Calculated properties

Q: What does r2SCAN meta-GGA give for Ba2La2MgTi3O12 (R-3m)?
A: The theoretical minimum direct band gap is 2.85 eV.